According to transition-state theory on RPBE with r2SCAN+rVV10's prefactor, a lone Cu adatom on the bare (010) face of NiSi (space group No. 62 in the Pnma setting, b shortest) (remark: the same calculation in r2SCAN+rVV10 missed its lab check on barriers; the adatom is metastable, as it's lower once it enters or rearranges the surface; the thin slab distorts; the surface is metastable, as it has a lower form) has a hopping rate per path in the second easiest direction at 25 °C of 1.4e-06 s⁻¹, a hopping rate per path in the second easiest direction at 100 °C of 0.0076 s⁻¹, a hopping rate per path in the second easiest direction at 250 °C of 130 s⁻¹ and a hopping rate per path in the second easiest direction at 400 °C of 30000 s⁻¹.
At the transition-state theory on RPBE with r2SCAN+rVV10's prefactor level, an isolated Cu adatom on Cu(110) biaxially compressed by 1.5% (remark: not checked against measurements) shows a hopping rate per path in the second easiest direction at 25 °C of 4.3e-05 s⁻¹, a hopping rate per path in the second easiest direction at 100 °C of 0.11 s⁻¹, a hopping rate per path in the second easiest direction at 250 °C of 850 s⁻¹ and a hopping rate per path in the second easiest direction at 400 °C of 120000 s⁻¹.